PBEsol run on AuIn2 (Fm-3m, cubic), (111) biaxial strain, ε = +2% finished: lattice constant a = 6.595 Å, density = 9.886 g/cm³, mean distance to the nearest neighbour = 2.817 Å, shortest distance from In to its first shell of neighbours = 2.817 Å, longest distance from In to its first shell of neighbours = 2.869 Å, strain normal to the (111) plane = -1.703 % [expt.: unstrained AuIn2 (CaF2 type, Fm-3m): a = 6.51 Å; unstrained AuIn2 (Fm-3m): density = 10.3 g/cm³]
PBEsol run on YGaN2 (P3m1), -3% biaxial strain in the (0001) plane finished: lattice constant a = 3.414 Å, lattice constant c = 5.626 Å, density = 5.458 g/cm³, mean distance to the nearest neighbour = 2.009 Å, shortest distance from Y to its first shell of neighbours = 2.141 Å, longest distance from Y to its first shell of neighbours = 2.304 Å
PBEsol run on beta-Sn (I41/amd), at 2 GPa finished: lattice constant a = 5.764 Å, lattice constant c = 3.130 Å, density = 7.582 g/cm³, mean distance to the nearest neighbour = 2.986 Å, shortest distance from Sn to its first shell of neighbours = 2.986 Å, longest distance from Sn to its first shell of neighbours = 3.130 Å [expt.: Sn (β (white), I41/amd) at ambient pressure: density = 7.31 g/cm³ (293 K); Sn (β, I41/amd) at ambient pressure: a = 5.831, c = 3.182 Å]
PBEsol run on ordered Sc0.5Al0.5N (P-4m2, tetragonal), (001) biaxial strain, ε = -1% finished: lattice constant a = 3.220 Å, lattice constant c = 4.701 Å, density = 3.405 g/cm³, mean distance to the nearest neighbour = 1.961 Å, shortest distance from Al to its first shell of neighbours = 1.927 Å, longest distance from Al to its first shell of neighbours = 1.927 Å